Computed values

Q: What does r2SCAN give for Sc16AgAl47 (I4/mmm)?
A: The modulus of rigidity (G) is 81 GPa and the elastic modulus is 190 GPa.

Task: estimate the r2SCAN result for Hf2Zr6Pd3Ag (P4/mmm).
Answer: modulus of rigidity (G) 50 GPa and elastic modulus 132 GPa

Task: estimate the r2SCAN result for Ni3Pt (Pmmm).
Answer: modulus of rigidity (G) 93 GPa and elastic modulus 245 GPa

Task: estimate the r2SCAN result for half-Heusler LuPtSb.
Answer: modulus of rigidity (G) 56 GPa and elastic modulus 145 GPa

Task: estimate the r2SCAN result for CuNi2Te4 (Fd-3m).
Answer: modulus of rigidity (G) 27 GPa and elastic modulus 72 GPa

Task: estimate the r2SCAN result for Y3Ni4Ge4 (Immm).
Answer: modulus of rigidity (G) 47 GPa and elastic modulus 124 GPa

Task: estimate the r2SCAN result for Cd7Ga (P-6m2).
Answer: modulus of rigidity (G) 14 GPa and elastic modulus 39 GPa

Task: estimate the r2SCAN+rVV10 result for La2ZnO4 (Cmce).
Answer: modulus of rigidity (G) 65 GPa and elastic modulus 169 GPa

Task: estimate the r2SCAN result for ZrCu4Ag (F-43m).
Answer: modulus of rigidity (G) 70 GPa and elastic modulus 181 GPa

Q: What does r2SCAN give for CoPd2Te2 (Ibam)?
A: The modulus of rigidity (G) is 41 GPa and the elastic modulus is 108 GPa.

Task: estimate the r2SCAN result for Sr3Ga2As4 (C2/c).
Answer: modulus of rigidity (G) 28 GPa and elastic modulus 70 GPa

Task: estimate the r2SCAN+rVV10 result for TlSbSeS (P-1).
Answer: modulus of rigidity (G) 10 GPa and elastic modulus 26 GPa

Q: What does r2SCAN give for ScMgNi (P-62m)?
A: The modulus of rigidity (G) is 18 GPa and the elastic modulus is 52 GPa.

Task: estimate the r2SCAN+rVV10 result for HgInGaSe4 (I-4).
Answer: modulus of rigidity (G) 17 GPa and elastic modulus 44 GPa

Q: What does r2SCAN give for SrLaPt2P2 (P-6m2)?
A: The modulus of rigidity (G) is 46 GPa and the elastic modulus is 121 GPa.

Q: What does r2SCAN give for YInS3 (P2_1/m)?
A: The modulus of rigidity (G) is 16 GPa and the elastic modulus is 42 GPa.